Simulation summary

[rVV10] Mo3VTe8 in Pmm2, no. 25, neutral interstitial vanadium, 24 atoms per supercell, pure elements as reference: formation enthalpy = 0.20 eV
[GGA-PBEsol] CaZrO3 in R3c, (11-20) surface, 8.4 Å film: electron affinity = 2.21 eV
[GGA-PBEsol] SnGe7SeTe7 in P1, no. 1, substitutional Sb on the Ge site (site 4 of 7), site fraction 1/14: lattice parameter along the a axis = 4.166 Å, lattice constant b = 7.327 Å, lattice constant c = 14.65 Å, ⟨d⟩ from the doped site to its 6 NNs = 3.069 Å, relative change in volume per atom = 0.422 %
[GGA-PBEsol] Ca2NiCuSn4 in Amm2, no. 38, (010) slab, 8.7 Å thick film: electronic density of states near the Fermi level (within about 0.2 eV) = 0.509 states/eV per atom
[rev-vdW-DF2] Mg3Y3IrAgCu in P3, no. 143, neutral antisite Mg on the Y sublattice, 27-atom supercell: electronic density of states near the Fermi level (within about 0.4 eV) = 0.684 states/eV per atom
[HSEsol+SOC] NaTl2AlF6 in Fm-3m, no. 225, (110) slab, 5.9 Å thick film: electron affinity = 2.50 eV
[HSE] MnFeAu4Ag12 in P-1, no. 2: computed electronic band gap = 0.00 eV
[DFT-LDA] CsCl-type potassium fluoride, (110) slab, 13.5 Å thick film (remark: doubtful: it includes the strain energy of another functional's geometry): surface energy = 0.45 J/m^2
[GGA-PBEsol] SrBi2HfS4O2 in P1, no. 1: me* = 0.85 m_e
[DFT-LDA] Ti5Co2 in C2/c, no. 15, neutral interstitial Co, 28-atom supercell (remark: doubtful: the average over energy may be far from the value at the Fermi level itself, and can even change the other way): electronic density of states near the Fermi level (within about 0.4 eV) = 1.065 states/eV per atom
[SevenNet-l3i5 (machine-learned potential)] Co4Pd in R-3m: K0 = 195 GPa
[r²SCAN] copper zinc tin selenide (Cu2ZnSnSe4) in I-42m, no. 121, substitutional Si on the Cu site, 12.5% Si doping: lattice parameter along the a axis = 5.789 Å, lattice constant c = 11.39 Å, ⟨d⟩ from the doped site to its 4 NNs = 2.329 Å, relative change in volume per atom = 3.188 %
[PET-OMAD-S (machine-learned potential)] Sc2GeSe in R-3m, no. 166: V/N = 20.1 A^3/atom
[vdW-DF-C09] Ni3In in I4/mmm, no. 139: average electron speed at the Fermi level = 1.845 10⁵ m/s
[HSE] HfZrTi2Si8 in Pmm2, no. 25, neutral antisite Zr on the Hf sublattice, 48 atoms per supercell, pure elements as reference (remark: doubtful: it includes the strain energy of another functional's geometry): formation enthalpy = -0.35 eV
[r²SCAN+rVV10] Cd2HgZn3Se6 in P3m1, no. 156, neutral interstitial O, 36 atoms per supercell, pure elements as reference (remark: doubtful: it includes the strain energy of another functional's geometry): formation enthalpy = -0.30 eV
[HSE] CsVAsPS7 in P1, no. 1: max. atomic spin moment ms = 1.881 μ_B, mixing energy relative to CsVP2S7 and CsVAs2S7 in the C2 structure = -1.111 meV atom⁻¹
[DFT-LDA] Co6GaAl5 in Cmmm, (010) surface, 12.0 Å film: work function φ = 5.00 eV
[HSE] Zr3C2 in R-3m, no. 166, (11-20) slab, 8.3 Å thick film: computed electronic band gap = 0.00 eV
[DFT-LDA] CrAl in Imma, no. 74, neutral antisite Al on the Cr sublattice, 36-atom supercell (remark: doubtful): electronic density of states near the Fermi level (within about 0.4 eV) = 0.805 states/eV per atom, spin polarization near the Fermi level = -4.52 %, total magnetization of the cell = 1.795 μ_B, max. atomic spin moment ms = 1.444 μ_B
[r²SCAN] Au9Cu8Ag in C2/m, close pair: electronic density of states near the Fermi level (within about 0.4 eV) = 0.297 states/eV per atom, pair interaction energy E_int (negative values indicate attraction) = 0.147 eV
[optB86b-vdW] MgNi4Zn in F-43m, Ag substituting for Zn, 1 in 4 (remark: doubtful: it includes the strain energy of another functional's geometry): energy of substitution = 0.32 eV
[r²SCAN] Sr2RuGa6 in P-3, no. 147, substitutional Zn on the Ga site, site fraction 1/18: electronic density of states near the Fermi level (within about 0.4 eV) = 0.429 states/eV per atom
[r²SCAN+SOC] Ba2Ag4BiAs3 in P-4m2, no. 115, neutral vacant Ag site (site 1 of 3), 30-atom supercell: electronic density of states near the Fermi level (within about 0.4 eV) = 0.326 states/eV per atom